Computed values

With DFT (r2SCAN), we obtain for Ga2Co5As (Pbam) an absolute value of eQV_zz/h at the arsenic nucleus of 78.3 MHz and a highest zero-field quadrupole resonance frequency of the As nuclei of 40.5 MHz.

With DFT (r2SCAN), we obtain for MnNi3Se6 (R3) a Ni 3d orbital occupancy per atom of 8.6, a normalized first moment of the occupied Ni 3d projected density of states about EF of -2.50 eV, a Mn 3d orbital occupancy per atom of 5.4, a normalized first moment of the occupied Mn 3d projected density of states about EF of -3.39 eV, a Se 4p orbital occupancy per atom of 4.5 and a normalized first moment of the occupied Se 4p projected density of states about EF of -3.63 eV.

Calculations on AgAcLiGe2 (I-4m2) with DFT (r2SCAN) yield an electric field gradient (EFG) Vzz at silver nuclei of -2.87 ×10²¹ V/m², a (Vxx − Vyy)/Vzz at the Ag site of 0.00, an electric field gradient (EFG) Vzz at germanium nuclei of 7.22 ×10²¹ V/m², a (Vxx − Vyy)/Vzz at the Ge site of 0.96, an absolute value of eQV_zz/h at the germanium nucleus of 34.2 MHz and a highest zero-field quadrupole resonance frequency of the Ge nuclei of 5.26 MHz.

Calculations on Cu3RhSr2Sb4 (P-4m2) with DFT (r2SCAN) yield a Rh 4d orbital occupancy per atom of 8.6, a normalized first moment of the occupied Rh 4d projected density of states about EF of -2.17 eV, a Cu 3d orbital occupancy per atom of 9.8, a normalized first moment of the occupied Cu 3d projected density of states about EF of -3.37 eV, a Sb 5s orbital occupancy per atom of 1.7 and a normalized first moment of the occupied Sb 5s projected density of states about EF of -9.77 eV.